DFT-r2SCAN gives a (110)-oriented cubic cesium perchlorate surface an E_surf of 0.11 J/m2. DFT-r2SCAN gives a (100)-oriented Bi2Ni2Nd surface in P4/nmm (without spin polarization) an E_surf of 0.69 J/m2.